First-principles data

With r²SCAN, we obtain for VCrIr₂ in P4/mmm, tetragonal a Néel temperature of 613 K, a mean-field critical temperature of 737 K, a Curie–Weiss temperature of 299 K, a magnon bandwidth of 308 meV and a largest spin-wave velocity of 45 km/s. With r2SCAN+rVV10, we obtain for Fr2NaYCl6 in Fm-3m a theoretical band gap Eg of 5.61 eV. Calculations on Sc₂Pt₄GaSi in Amm2, orthorhombic with r²SCAN yield a Vzz(Ga) of -4.53 ×10²¹ V/m², an asymmetry parameter η of the Ga EFG tensor of 0.79, a Ga quadrupolar coupling constant CQ (absolute value) of 18.7 MHz, a highest nuclear quadrupole resonance frequency of gallium of 10.3 MHz, a Vzz(Si) of 1.59 ×10²¹ V/m² and an asymmetry parameter η of the Si EFG tensor of 0.77. Calculations on MoCr22C6 in Fm-3m with r²SCAN yield a largest magnetic moment from the spin density integrated over an atomic sphere of 2.31 Bohr magnetons.